Simulation summary

gas-phase ligand-exchange reaction Al(CH3)2Cl + BH3 → AlH(CH3)2 + BH2Cl by ωB97X-D3(BJ) -> Al-H distance (new bond in the first product) 1.59 Å, Al-H Mayer bond order (new bond in the first product) 0.94, Hirshfeld charge on the Al in the first product 0.55 e
the product complex of the gas-phase ligand exchange SiHCl3 + AlI3 → SiCl3I + AlHI2, singlet by ωB97X-D3(BJ) -> Al-H distance (bond that the reaction forms) 1.63 Å, Al-H Mayer bond order (bond that the reaction forms) 0.55
gaseous AlH2(nBu), name: butyldihydridoaluminium by ωB97X-D3(BJ) -> Al-H distance (center to ligand) 1.592 Å, Al-C distance (center to ligand) 1.959 Å, smallest C-Al-H angle 119 degrees, largest C-Al-H angle 122 degrees, H-Al-H angle 118 degrees
gaseous AlH2(SiMe3) by PBE0-D3(BJ) -> Al-H distance (centre to ligand) 1.595 Å, Al-Si distance (centre to ligand) 2.469 Å, intrinsic atomic orbital charge on the central Al 0.50 e, Bader charge on the central Al 2.08 e
gaseous AlH2F by PBE0-D3(BJ) -> Al-H distance (centre to ligand) 1.574 Å, Al-F distance (centre to ligand) 1.651 Å, intrinsic atomic orbital charge on the central Al 1.11 e, Bader charge on the central Al 2.33 e
gaseous AlH2(iPr)⁻, doublet, anion of: dihydrido(isopropyl)aluminium by ωB97X-D3(BJ) -> Al-H distance (center to ligand) 1.642 Å, Al-C distance (center to ligand) 2.026 Å, C-Al-H angle 110 degrees, H-Al-H angle 111 degrees
the gas-phase ligand exchange Ni(acac)2 + AlH3 → NiH(acac) + AlH2(acac), acac: acetylacetonate by ωB97X-D3(BJ) -> Al-H distance (reacting bond in the second reactant) 1.59 Å, Al-H Mayer bond order (reacting bond in the second reactant) 0.95, Hirshfeld charge on the Al in the second reactant 0.49 e
gaseous AlH2(OiPr) by PBE0-D3(BJ) -> Al-H distance (centre to ligand) 1.584 Å, Al-O distance (centre to ligand) 1.687 Å, intrinsic atomic orbital charge on the central Al 0.96 e, Bader charge on the central Al 2.31 e
gas-phase ligand-exchange reaction Al(C2H5)3 + BH3 → AlH(C2H5)2 + BH2CH2CH3 by ωB97X-D3(BJ) -> Al-H distance (new bond in the first product) 1.60 Å, Al-H Mayer bond order (new bond in the first product) 0.95, Hirshfeld charge on the Al in the first product 0.54 e, B-C distance (new bond in the second product) 1.56 Å, B-C Mayer bond order (new bond in the second product) 1.10, Hirshfeld charge on the B in the second product 0.17 e